Calculated properties

According to HSE06 on r²SCAN geometries, an Mg atom dissolved interstitially in amorphous Ta3N5 (E_F at midgap) (remark: not checked against measurements; a learned potential made the glass) has a most stable charge state of 2 e. At the r²SCAN+rVV10 on r²SCAN geometries level, an Ti atom dissolved interstitially in amorphous Al3O3N (E_F at midgap) (remark: not checked against measurements; a learned potential made the glass) shows a most stable charge state of 3 e.